Computed values

When an In atom (bonded to 5 O; 3.75 Å from the defect) at an O vacancy (charge 0; the missing O was bonded to 2 In and 2 Ga; nearest metals Ga at 1.3 Å, In at 1.9 Å, In at 2.2 Å, Ga at 2.6 Å and Ga at 3.6 Å) in amorphous In-Ga mixed oxide with a molar In-to-Ga ratio of 1:1 is calculated with DFT (r2SCAN) (remark: not checked against measurements; a learned potential made the glass; with the core hole its sign may differ), the In 1s binding energy shift without final-state effects, relative to the In average in the defect-free film is -0.34 eV and the initial-state chemical shift of the In 1s XPS binding energy from the same atom's defect-free value is -0.01 eV. When an In atom (with a share of the trapped electrons; neighbours O at 2.13, 2.16, 2.24 and 2.28 Å; nearest metal Zn at 2.85 Å; 1.81 Å from the defect) at an O vacancy (charge 0; the missing O was bonded to 3 In and 1 Zn; nearest metals In at 1.8 Å, Zn at 2.1 Å, In at 2.3 Å, In at 2.3 Å and Ga at 3.3 Å) in amorphous InGaZnO_x (In/Ga/Zn molar ratio 2/1/1) is calculated with DFT (r2SCAN) (remark: not checked against measurements; a learned potential made the glass; with the core hole its sign may differ), the In 1s binding energy shift without final-state effects, relative to the In average in the defect-free film is 0.29 eV and the initial-state chemical shift of the In 1s XPS binding energy from the same atom's defect-free value is 0.92 eV. We ran DFT (r2SCAN) on an In atom (bonded to 5 O; to 6 O without the defect; 2.48 Å from the defect) at an O vacancy with one H 2.9 Å away (charge -1; as H on metal; the missing O was bonded to 2 In, 1 Ga and 1 Zn; the metals nearest to the vacant site are In at 1.4 Å, Ga at 1.7 Å, In at 2.5 Å, Zn at 2.5 Å and In at 3.6 Å) in amorphous InGaZnO_x (In/Ga/Zn molar ratio 3/1/1) (remark: not checked against measurements; a learned potential made the glass; metals trap two of the electrons, and in HSE06 such forms are almost never as stable as charge +1; without the cell's charged background, about 0.2 eV higher per unit of positive charge; with the core hole its sign may differ) and found that its In 1s binding energy shift without final-state effects, relative to the In average in the defect-free film is 0.13 eV and its initial-state chemical shift of the In 1s XPS binding energy from the same atom's defect-free value is 0.46 eV. We ran DFT (r2SCAN) on an In atom (bonded to 6 O; 3.85 Å from the defect) at an O vacancy with one H 2.1 Å away (charge -1; as H on metal; the missing O was bonded to 2 Ga and 1 Zn; the metals nearest to the vacant site are Ga at 1.4 Å, Ga at 1.4 Å, Zn at 2.1 Å, In at 3.1 Å and Zn at 3.1 Å) in amorphous In-Ga-Zn oxide (In:Ga:Zn = 1:1:2) (remark: not checked against measurements; a learned potential made the glass; metals trap two of the electrons, and in HSE06 such forms are almost never as stable as charge +1; without the cell's charged background, about 0.2 eV higher per unit of positive charge; with the core hole its sign may differ) and found that its In 1s binding energy shift without final-state effects, relative to the In average in the defect-free film is -0.14 eV and its initial-state chemical shift of the In 1s XPS binding energy from the same atom's defect-free value is -0.41 eV.